DFT results

Compound; System; Method; Remark; Harmonic wavenumber (intensity-weighted mean) [cm-1]; Harmonic wavenumber with D in place of H [cm-1]
(101) surface of α-cristobalite SiO2 with 4.9 Q³ silanols/nm²; band of the symmetric N-C stretch of CH3 bonded to N (3 modes per cell) at the reacting site after the step Mg-O-H* + Hf(NMe2)4 → Mg-O-Hf(NMe2)3* + HNMe2 (earlier: MgCp2 binds at O-H and loses Cp as CpH, then H2O replaces the grafted group's Cp with OH, releasing CpH), in-plane cell area of 1.6 nm²; r²SCAN+rVV10; "such values missed their lab check in r2SCAN+rVV10; the product may have lower forms"; 959; 831